We ran r2SCAN meta-GGA on MnCo₃Si₄ (R3, rhombohedral) and found that its mean atoms-in-molecules (AIM) basin volume for Mn is 10.5 Å³, its mean atoms-in-molecules (AIM) basin volume for Co is 11.0 Å³ and its mean atoms-in-molecules (AIM) basin volume for Si is 10.7 Å³.

We ran r2SCAN meta-GGA on LiPd2Al4 (R-3m) and found that its mean atoms-in-molecules (AIM) basin volume for Li is 3.1 Å³, its mean atoms-in-molecules (AIM) basin volume for Pd is 33.2 Å³ and its mean atoms-in-molecules (AIM) basin volume for Al is 9.4 Å³.

We ran r2SCAN meta-GGA on Ba₂Ir₃Al₉ (C2/c, monoclinic) and found that its mean atoms-in-molecules (AIM) basin volume for Ba is 23.3 Å³, its mean atoms-in-molecules (AIM) basin volume for Ir is 37.7 Å³ and its mean atoms-in-molecules (AIM) basin volume for Al is 11.3 Å³.

When Ba3CuSn3 (C2/m) is calculated with r2SCAN meta-GGA, the mean atoms-in-molecules (AIM) basin volume for Ba is 31.5 Å³, the mean atoms-in-molecules (AIM) basin volume for Cu is 25.0 Å³ and the mean atoms-in-molecules (AIM) basin volume for Sn is 43.1 Å³.

We ran r2SCAN+rVV10 on La₅ZnSe₄ (I4/mmm, tetragonal) and found that its mean atoms-in-molecules (AIM) basin volume for La is 24.2 Å³, its mean atoms-in-molecules (AIM) basin volume for Zn is 32.4 Å³ and its mean atoms-in-molecules (AIM) basin volume for Se is 32.9 Å³.

When ScHfV2O6 (P1) is calculated with r2SCAN+U, the mean atoms-in-molecules (AIM) basin volume for Sc is 8.5 Å³, the mean atoms-in-molecules (AIM) basin volume for Hf is 10.2 Å³, the mean atoms-in-molecules (AIM) basin volume for V is 8.9 Å³ and the mean atoms-in-molecules (AIM) basin volume for O is 12.7 Å³.

We ran r2SCAN meta-GGA on K₂SrOsO₆ (I4/m, tetragonal) and found that its mean atoms-in-molecules (AIM) basin volume for K is 19.0 Å³, its mean atoms-in-molecules (AIM) basin volume for Sr is 16.4 Å³, its mean atoms-in-molecules (AIM) basin volume for Os is 8.7 Å³ and its mean atoms-in-molecules (AIM) basin volume for O is 15.4 Å³.

When Ca₆Pt₃Ag (P2₁/m, monoclinic) is calculated with r2SCAN meta-GGA, the mean atoms-in-molecules (AIM) basin volume for Ca is 16.4 Å³, the mean atoms-in-molecules (AIM) basin volume for Pt is 44.6 Å³ and the mean atoms-in-molecules (AIM) basin volume for Ag is 38.4 Å³.

When La₂Pd₄Zn₃ (Cmce, orthorhombic) is calculated with r2SCAN meta-GGA, the mean atoms-in-molecules (AIM) basin volume for La is 21.2 Å³, the mean atoms-in-molecules (AIM) basin volume for Pd is 20.9 Å³ and the mean atoms-in-molecules (AIM) basin volume for Zn is 14.7 Å³.

We ran r2SCAN meta-GGA on V₃FePt₁₂ (P4/mmm, tetragonal) and found that its mean atoms-in-molecules (AIM) basin volume for V is 9.2 Å³, its mean atoms-in-molecules (AIM) basin volume for Fe is 9.6 Å³ and its mean atoms-in-molecules (AIM) basin volume for Pt is 16.6 Å³.

When Ca₆Ir₂Ag (Immm, orthorhombic) is calculated with r2SCAN meta-GGA, the mean atoms-in-molecules (AIM) basin volume for Ca is 18.0 Å³, the mean atoms-in-molecules (AIM) basin volume for Ir is 45.7 Å³ and the mean atoms-in-molecules (AIM) basin volume for Ag is 49.6 Å³.

When Mg2InSn (P4/mmm) is calculated with r2SCAN meta-GGA, the mean atoms-in-molecules (AIM) basin volume for Mg is 8.0 Å³, the mean atoms-in-molecules (AIM) basin volume for In is 35.8 Å³ and the mean atoms-in-molecules (AIM) basin volume for Sn is 40.4 Å³.

We ran r2SCAN+U on MoF₃ (molybdenum trifluoride) (Pm3̄m, cubic) and found that its mean atoms-in-molecules (AIM) basin volume for Mo is 12.9 Å³ and its mean atoms-in-molecules (AIM) basin volume for F is 15.9 Å³.

When Zr₂MoRu (P4/mmm, tetragonal) is calculated with r2SCAN meta-GGA, the mean atoms-in-molecules (AIM) basin volume for Zr is 13.9 Å³, the mean atoms-in-molecules (AIM) basin volume for Mo is 21.8 Å³ and the mean atoms-in-molecules (AIM) basin volume for Ru is 22.0 Å³.

We ran r2SCAN meta-GGA on MnRhIr₂ (I4̄m2, tetragonal) and found that its mean atoms-in-molecules (AIM) basin volume for Mn is 9.3 Å³, its mean atoms-in-molecules (AIM) basin volume for Rh is 14.0 Å³ and its mean atoms-in-molecules (AIM) basin volume for Ir is 16.1 Å³.

We ran r2SCAN+U on Na₂TiF₅ (P2₁/c, monoclinic) and found that its mean atoms-in-molecules (AIM) basin volume for Na is 8.4 Å³, its mean atoms-in-molecules (AIM) basin volume for Ti is 8.1 Å³ and its mean atoms-in-molecules (AIM) basin volume for F is 15.9 Å³.

We ran r2SCAN meta-GGA on BaMg2Rh (Cmcm) and found that its mean atoms-in-molecules (AIM) basin volume for Ba is 31.1 Å³, its mean atoms-in-molecules (AIM) basin volume for Mg is 13.8 Å³ and its mean atoms-in-molecules (AIM) basin volume for Rh is 46.8 Å³.

When Ba₅Rh₂Au₂ (Cmce, orthorhombic) is calculated with r2SCAN meta-GGA, the mean atoms-in-molecules (AIM) basin volume for Ba is 29.1 Å³, the mean atoms-in-molecules (AIM) basin volume for Rh is 33.6 Å³ and the mean atoms-in-molecules (AIM) basin volume for Au is 41.5 Å³.

We ran r2SCAN meta-GGA on Sr₂Pd₃CuAl₄ (P4̄m2, tetragonal) and found that its mean atoms-in-molecules (AIM) basin volume for Sr is 18.4 Å³, its mean atoms-in-molecules (AIM) basin volume for Pd is 31.4 Å³, its mean atoms-in-molecules (AIM) basin volume for Cu is 21.8 Å³ and its mean atoms-in-molecules (AIM) basin volume for Al is 11.5 Å³.

When ZnMn₂F₆ (Pnnm, orthorhombic) is calculated with r2SCAN+U, the mean atoms-in-molecules (AIM) basin volume for Zn is 8.6 Å³, the mean atoms-in-molecules (AIM) basin volume for Mn is 10.3 Å³ and the mean atoms-in-molecules (AIM) basin volume for F is 15.1 Å³.

When ZrGeTeSe₃ (Cmc2₁, orthorhombic) is calculated with r2SCAN+rVV10, the mean atoms-in-molecules (AIM) basin volume for Zr is 13.6 Å³, the mean atoms-in-molecules (AIM) basin volume for Ge is 17.9 Å³, the mean atoms-in-molecules (AIM) basin volume for Te is 33.0 Å³ and the mean atoms-in-molecules (AIM) basin volume for Se is 30.1 Å³.

We ran r2SCAN meta-GGA on W₂FeB₂ (P4/mbm, tetragonal) and found that its mean atoms-in-molecules (AIM) basin volume for W is 12.9 Å³, its mean atoms-in-molecules (AIM) basin volume for Fe is 9.8 Å³ and its mean atoms-in-molecules (AIM) basin volume for B is 8.5 Å³.

We ran r2SCAN meta-GGA on Zr₄TiNi (P4/mcc, tetragonal) and found that its mean atoms-in-molecules (AIM) basin volume for Zr is 20.2 Å³, its mean atoms-in-molecules (AIM) basin volume for Ti is 21.1 Å³ and its mean atoms-in-molecules (AIM) basin volume for Ni is 19.5 Å³.

We ran r2SCAN meta-GGA on ScNiSb (P63/mmc) and found that its mean atoms-in-molecules (AIM) basin volume for Sc is 11.5 Å³, its mean atoms-in-molecules (AIM) basin volume for Ni is 16.1 Å³ and its mean atoms-in-molecules (AIM) basin volume for Sb is 27.9 Å³.

When ZrWRh₆ (P4/mmm, tetragonal) is calculated with r2SCAN meta-GGA, the mean atoms-in-molecules (AIM) basin volume for Zr is 11.6 Å³, the mean atoms-in-molecules (AIM) basin volume for W is 13.2 Å³ and the mean atoms-in-molecules (AIM) basin volume for Rh is 15.3 Å³.

We ran r2SCAN meta-GGA on SrRu4Ge6 (I-42m) and found that its mean atoms-in-molecules (AIM) basin volume for Sr is 17.1 Å³, its mean atoms-in-molecules (AIM) basin volume for Ru is 17.8 Å³ and its mean atoms-in-molecules (AIM) basin volume for Ge is 18.0 Å³.

When Mg₄Ni₂Sn₅ (P2/m, monoclinic) is calculated with r2SCAN meta-GGA, the mean atoms-in-molecules (AIM) basin volume for Mg is 6.5 Å³, the mean atoms-in-molecules (AIM) basin volume for Ni is 22.3 Å³ and the mean atoms-in-molecules (AIM) basin volume for Sn is 31.6 Å³.

When orthorhombic perovskite SrUO₃ is calculated with r2SCAN+U, the mean atoms-in-molecules (AIM) basin volume for Sr is 17.2 Å³, the mean atoms-in-molecules (AIM) basin volume for U is 17.1 Å³ and the mean atoms-in-molecules (AIM) basin volume for O is 15.5 Å³.

When C₁₁H₁₂O₃ (C2, monoclinic) is calculated with r2SCAN+rVV10, the mean atoms-in-molecules (AIM) basin volume for C is 9.0 Å³, the mean atoms-in-molecules (AIM) basin volume for H is 5.9 Å³ and the mean atoms-in-molecules (AIM) basin volume for O is 16.2 Å³.

When Ca3AsCl3 (Pm-3m) is calculated with r2SCAN+rVV10, the mean atoms-in-molecules (AIM) basin volume for Ca is 13.8 Å³, the mean atoms-in-molecules (AIM) basin volume for As is 40.8 Å³ and the mean atoms-in-molecules (AIM) basin volume for Cl is 34.3 Å³.

We ran r2SCAN meta-GGA on Zr₃PdPt₂ZnIn₂ (Amm2, orthorhombic) and found that its mean atoms-in-molecules (AIM) basin volume for Zr is 14.3 Å³, its mean atoms-in-molecules (AIM) basin volume for Pd is 20.5 Å³, its mean atoms-in-molecules (AIM) basin volume for Pt is 25.4 Å³, its mean atoms-in-molecules (AIM) basin volume for Zn is 14.8 Å³ and its mean atoms-in-molecules (AIM) basin volume for In is 19.8 Å³.

When LuNiGa4 (Cmcm) is calculated with r2SCAN meta-GGA, the mean atoms-in-molecules (AIM) basin volume for Lu is 15.0 Å³, the mean atoms-in-molecules (AIM) basin volume for Ni is 14.4 Å³ and the mean atoms-in-molecules (AIM) basin volume for Ga is 17.1 Å³.